Computed values

Si(111), with one H on each top Si atom, etch step (*Si)GeHCl2 → *SiH + GeCl2(g) (GeCl2 leaving), 1.15 nm² cell | transition-state theory on rev-vdW-DF2//r²SCAN+rVV10 (remark: r2SCAN+rVV10 missed its lab check on barriers) | log10 of the rate constant of crossing the barrier in s⁻¹ (25 °C) -10.9 | log10 of the rate constant of crossing the barrier in s⁻¹ (250 °C) -0.7 | log10 of the rate constant of crossing the barrier in s⁻¹ (600 °C) 4.7
OH-terminated amorphous HfO2 (6.7 OH nm⁻²), reaction O-H* + HfCp2Me2 → O-Hf(C5H5)2Me* + CH4 (HfCp2Me2 = bis(cyclopentadienyl)dimethylhafnium) at a full inhibitor layer of acetylacetone (enol) (bound by Hacac + OH* → C5H7O2* + H2O; 3.3 per nm²), simulation cell cross-section 1.19 nm² | ωB97M-V//r²SCAN+rVV10 (remark: not checked against measurements; a spectator ligand has slipped on or left its metal; a surface atom is drawn up, over an unknown barrier; one patch of a glass that a learned potential made) | reaction energy (from the separated reactants to the adsorbed products) 0.28 eV
amorphous In-Ga-Zn oxide (In:Ga:Zn = 2:1:1), In atom (neighbours O at 2.08, 2.09, 2.12, 2.17 and 2.22 Å; nearest metal Zn at 3.02 Å; 2.47 Å from the defect) at an O vacancy (charge +2; the missing O was bonded to 2 In and 2 Ga; nearest metals In at 2.2 Å, In at 2.5 Å, Ga at 2.5 Å, Ga at 2.6 Å and In at 3.0 Å) | LAK on r²SCAN geometries (remark: such values missed their lab check, which had only other elements; a learned potential made the glass; includes a lasting rearrangement of the glass) | quadrupole coupling C_Q of ¹¹⁵In -163 MHz | field-gradient asymmetry η 0.15
perovskite SrTiO3 with 1 Bi for Sr and 1 Na for Sr in 4 formula units, lowest arrangement found, stress-free, space group Pm, pseudocubic axes a ≤ b ≤ c, single domain at 0 K and fixed strain | GGA-PBEsol (remark: the same calculation in r2SCAN+rVV10 missed its lab check; the cell is polar, so this may be a frozen ferroelectric's response; omits the quantum motion that keeps real SrTiO3 non-polar) | lowest principal static permittivity 31.1 | middle principal static permittivity 80.2 | highest principal static permittivity 95.1
gas-phase reaction GeCl4 + HF → GeFCl3 + HCl | ωB97M-V//PBE0-D3(BJ) | reaction enthalpy at 298 K 4.4 kJ/mol | Gibbs energy of reaction at 298 K and 1 bar 0.0 kJ/mol | Gibbs energy of reaction at 500 K and 1 bar -3 kJ/mol | Gibbs energy of reaction at 700 K and 1 bar -5 kJ/mol
gaseous SbCl5⁺, doublet, cation of: antimony pentachloride | ωB97X-D3(BJ) | Hirshfeld charge on the Sb atom 0.68 e | least positive Hirshfeld charge on one Cl atom 0.06 e | most positive Hirshfeld charge on one Cl atom 0.10 e | Hirshfeld spin population on the Sb atom 0.00 | lowest Hirshfeld spin population on one Cl atom 0.00 | highest Hirshfeld spin population on one Cl atom 0.98
elementary step *Ir(CH2CHCH2)2 + *H → *Ir(CH2CHCH2) + *CH3CHCH2 on the Si-terminated (011) surface of IrSi (b < a < c setting) | rev-vdW-DF2 (remark: this method missed its lab check; the saddle is only one stage's, and another may be higher; DFT didn't follow the whole path) | activation barrier from the separately adsorbed reactants 1.19 eV
Ta5Ge3B (space group P63/mcm), r2SCAN structure | r²SCAN + spin-orbit coupling + Boltzmann transport with a constant mean free path (remark: the same calculation in r2SCAN missed its lab check) | apparent carrier density from the size of the mean Hall coefficient at 295 K 3.51 ×10²² cm⁻³ | Hall mobility at 295 K per nm of mean free path 0.961 cm²/(V s)
bare W(110), reaction [C4H10N]* + Hf(NMe2)4 → NMe2* + [C4H10N]Hf(NMe2)3 (Hf(NMe2)4 = tetrakis(dimethylamido)hafnium) at a full inhibitor layer of butylamine (bound by BuNH2 → C4H10N* + ½ H2; 6.1 per nm²), 1.48 nm² cell, gas at 10 Pa | transition-state theory on r²SCAN+rVV10 (remark: not checked against measurements; an inhibitor lifts off the surface, over an unknown barrier; from a constrained structure, not a true saddle; the final products' energy is unknown; with estimated vibrations) | log10 of the net rate per site in s⁻¹, ignoring competing reactions (150 °C) -88.8 | log10 of the net rate per site in s⁻¹, ignoring competing reactions (250 °C) -73.1 | log10 of the net rate per site in s⁻¹, ignoring competing reactions (350 °C) -62.4
O interstitial near the amorphous Al2O3/amorphous InGaZnO4 interface, amorphous InGaZnO4 layer, 1.5 Å away from interface 1, bonded to 1 oxygen when the charge is +2, and to 1 aluminum and 1 gallium when it is -2 | HSE (remark: one site in one model) | net spin moment (charge state 0) 0.00 μB | length of the O atom's shortest bond, to O (charge state 0) 1.445 Å | intrinsic atomic orbital (IAO) charge of the O atom (charge state 0) -0.45 e
reaction MoH(EtCp)* → MoH* + (EtCp)* on Mo(110) | harmonic transition-state theory on RPBE//rev-vdW-DF2 (remark: the saddle has no imaginary mode on a rigid slab) | log10 of the forward rate constant in s⁻¹ (200 °C) 9.9 | log10 of the forward rate constant in s⁻¹ (300 °C) 10.5 | log10 of the forward rate constant in s⁻¹ (400 °C) 10.8 | log10 of the backward rate constant in s⁻¹ (300 °C, per site at unit coverages) 9.3
bixbyite In2O3 (space group Ia-3), F on O's site next to a vacancy of In, charge -1, spin 1/2, on the In site with 6 O at a mean 2.19 Å, about C1 symmetry, nucleus: In with 6 O at 2.13 to 2.26 Å, 4.76 Å from the atom with the most spin | HSE (remark: this charge is never the stable one; the isotropic part lacks core polarization) | principal ¹¹⁵In hyperfine value (smallest in size) -22.1 MHz | principal ¹¹⁵In hyperfine value (middle in size) -26.5 MHz | principal ¹¹⁵In hyperfine value (largest in size) -26.7 MHz